Simulation summary

At the r2SCAN on HSE06 geometries level, the (Mo_In–Al_In) defect complex in bixbyite indium oxide in Ia3̄ (charge +1, spin 1, on the In site with 6 O at a mean 2.18 Å and the In site with 6 O at a mean 2.19 Å, about C1 symmetry, nucleus: In with 6 O at 2.13 to 2.26 Å, 3.39 Å from the atom with the most spin) shows an indium-115 quadrupole coupling constant eQV_zz/h of 129 MHz and a Voronoi atomic spin population ρ of 0.011 electrons.